Compound; Space group; Theory; Bulk modulus [GPa]; lab value
B8 AlP; -; DFT-PBEsol; 110; AlP (F-43m): bulk modulus = 95 GPa
LiCl; P63mc; DFT-PBEsol; 26; LiCl (rocksalt, Fm-3m): bulk modulus = 29.8 GPa (293 K)
Pb4SnTe5; C2/m; GFN1-xTB (tight binding); 98; -
Ga₂TeSe; R3m, rhombohedral; PET-OMAD-S+D3(BJ) (machine-learned potential); 37; -